Computed values

Within r²SCAN+rVV10, CoIn₃Al₈Sb₁₂ (P1) is found to have a formation energy from the elements of -0.15 eV/atom.
Pb₁₈TiSiO₂₂ (I4) (NM calculation) was studied in HSE06+D3, where its formation energy from the elements equals -1.28 eV/atom.
Within r²SCAN, Pb₂La₂O₇ (Fd3̄m) is found to have a formation energy from the elements of -2.33 eV/atom.
Heusler Cu₂MnSn was studied in r²SCAN, where its formation energy from the elements equals 0.01 eV/atom.
Within r²SCAN, NiFe₂Se₄ (C2/m) is found to have a formation energy from the elements of -0.30 eV/atom.
Within r²SCAN+rVV10, Cu2CdSiSeS3 (Cm) is found to have a formation energy from the elements of -0.59 eV/atom.
ReAlGe (I4mm) was studied in r²SCAN, where its formation energy from the elements equals -0.26 eV/atom.
Rb₃Br₂Cl (P4/mmm) was studied in r²SCAN+rVV10, where its formation energy from the elements equals -2.08 eV/atom.